According to DFT (r2SCAN), fluorine diffusing interstitially in Ni3Si (space group Pm-3m, #221) (remark: not checked against measurements) has a migration barrier for diffusion in three dimensions (without zero-point energy) of 1.04 eV and a migration barrier for diffusion in three dimensions (with zero-point energy) of 1.01 eV.

At the r²SCAN+rVV10 on rescaled r²SCAN geometries level, C migration by the interstitial mechanism in TaN (space group P-6m2) (at rest C takes a site of N and pushes that atom out) (remark: not checked against measurements; a lower path may have been missed) shows a migration barrier for diffusion in three dimensions (without zero-point energy) of 3.15 eV and a migration barrier for diffusion in three dimensions (with zero-point energy from r2SCAN) of 3.09 eV.

According to r²SCAN+rVV10 on rescaled r²SCAN geometries, oxygen diffusing interstitially in HfN (space group Fm-3m, #225) (remark: not checked against measurements) has a migration barrier for diffusion in three dimensions (without zero-point energy) of 2.49 eV and a migration barrier for diffusion in three dimensions (with zero-point energy from r2SCAN) of 2.44 eV.

At the PBEsol on rescaled r²SCAN geometries level, oxygen diffusing interstitially in Os (space group P63/mmc, #194) (remark: the same calculation in r2SCAN missed its lab check on diffusivities; reaching this path from the most stable site may cost more) shows a migration barrier for diffusion in three dimensions (without zero-point energy) of 2.19 eV and a migration barrier for diffusion in three dimensions (with zero-point energy from r2SCAN) of 2.14 eV.

According to RPBE on rescaled r²SCAN geometries, H migration by the interstitial mechanism in TaB2 (space group P6/mmm) (remark: not checked against measurements; the real crystal is probably full of vacancies, unlike this ideal one) has a migration barrier for diffusion in three dimensions (without zero-point energy) of 1.12 eV and a migration barrier for diffusion in three dimensions (with zero-point energy from r2SCAN) of 1.11 eV.

At the RPBE on rescaled r²SCAN geometries level, N migration by the interstitial mechanism in V (space group Im-3m) (remark: the same calculation in r2SCAN missed its lab check on diffusivities; run without spin, though r2SCAN would give the crystal moments) shows a migration barrier for diffusion in three dimensions (without zero-point energy) of 1.40 eV and a migration barrier for diffusion in three dimensions (with zero-point energy from r2SCAN) of 1.36 eV.

At the r²SCAN+rVV10 on rescaled r²SCAN geometries level, He migration by the interstitial mechanism in CuAl2 (space group I4/mcm) (remark: not checked against measurements) shows a migration barrier for diffusion in three dimensions (without zero-point energy) of 1.16 eV and a migration barrier for diffusion in three dimensions (with zero-point energy from r2SCAN) of 1.14 eV.

According to r²SCAN+rVV10 on rescaled r²SCAN geometries, F migration by the interstitial mechanism in Rh (space group Fm-3m) (remark: not checked against measurements) has a migration barrier for diffusion in three dimensions (without zero-point energy) of 1.04 eV and a migration barrier for diffusion in three dimensions (with zero-point energy from r2SCAN) of 0.99 eV.

At the RPBE level, fluorine diffusing interstitially in Ni (space group Fm-3m, #225) (ferromagnetic state) (remark: not checked against measurements) shows a migration barrier for diffusion in three dimensions (without zero-point energy) of 0.45 eV and a migration barrier for diffusion in three dimensions (with zero-point energy) of 0.42 eV.

At the r²SCAN+rVV10 on rescaled r²SCAN geometries level, phosphorus diffusing interstitially in AlIr (space group Pm-3m, #221) (remark: not checked against measurements; the real crystal is probably full of vacancies, unlike this ideal one; the small cell strains the interstitial, raising its energy; the small cell strains the saddle, raising its energy) shows a migration barrier for diffusion in three dimensions (without zero-point energy) of 0.63 eV and a migration barrier for diffusion in three dimensions (with zero-point energy from r2SCAN) of 0.61 eV.

According to RPBE on rescaled r²SCAN geometries, hydrogen diffusing interstitially in NiSi (space group Pnma, #62) (remark: not checked against measurements) has a migration barrier for diffusion in three dimensions (without zero-point energy) of 0.41 eV and a migration barrier for diffusion in three dimensions (with zero-point energy from r2SCAN) of 0.40 eV.

At the RPBE on rescaled r²SCAN geometries level, O migration by the interstitial mechanism in RuAl (space group Pm-3m) (remark: not checked against measurements) shows a migration barrier for diffusion in three dimensions (without zero-point energy) of 1.37 eV and a migration barrier for diffusion in three dimensions (with zero-point energy from r2SCAN) of 1.35 eV.

According to PBEsol on rescaled r²SCAN geometries, O migration by the interstitial mechanism in Cu (space group Fm-3m) (remark: the same calculation in r2SCAN missed its lab check on diffusivities) has a migration barrier for diffusion in three dimensions (without zero-point energy) of 0.60 eV and a migration barrier for diffusion in three dimensions (with zero-point energy from r2SCAN) of 0.59 eV.

At the RPBE on rescaled r²SCAN geometries level, fluorine diffusing interstitially in Pd2Si (space group P-62m, #189) (remark: not checked against measurements) shows a migration barrier for diffusion in three dimensions (without zero-point energy) of 1.92 eV and a migration barrier for diffusion in three dimensions (with zero-point energy from r2SCAN) of 1.92 eV.

At the PBEsol on rescaled r²SCAN geometries level, hydrogen diffusing interstitially in Al (space group Fm-3m, #225) (remark: the same calculation in r2SCAN missed its lab check on activation energies) shows a migration barrier for diffusion in three dimensions (without zero-point energy) of 0.19 eV and a migration barrier for diffusion in three dimensions (with zero-point energy from r2SCAN) of 0.15 eV.

At the PBEsol on rescaled r²SCAN geometries level, C migration by the interstitial mechanism in Mo (space group Im-3m) (remark: the same calculation in r2SCAN missed its lab check on diffusivities) shows a migration barrier for diffusion in three dimensions (without zero-point energy) of 1.38 eV and a migration barrier for diffusion in three dimensions (with zero-point energy from r2SCAN) of 1.34 eV.